Computed values

At the DFT (r2SCAN) level, Ba₂Sc₂Cu₁₃ (space group #164) (substrate: sapphire(0001)) shows an epitaxial strain on sapphire(0001) (best simple lattice match) of 1.1 %, an epitaxial strain on sapphire(0001) (best symmetry-preserving lattice match) of 1.1 %, an ε_misfit (best simple symmetry-preserving match on α-Al₂O₃(0001)) of 1.1 % and a minimal coincident interface area (MCIA) with sapphire(0001) within 2% strain of 20 Å².